Calculated properties

Crystal & Symmetry & Case & Theory & Remark & Result \\
\hline
Y6P3TeSe2 & P-1 & substitutional As impurity at the P site (AsP) (site 2 of 2), sublattice concentration 1/9 & HSE06 & - & substitution energy 0.2 eV \\
CuB2C8N8 & - & neutral C vacancy (VC) (site 1 of 3) in a sheet, 19 atoms/cell & r2SCAN+D4 & doubtful & electron affinity 6.3 eV \\
CaRh2GeP(100) surface & I4mm & film thickness 10.1 Å & rVV10 & - & work function 4.2 eV \\
SbSeCl & C2/m & - & r2SCAN+D3(BJ)-ATM & - & calculated band gap 1.1 eV \\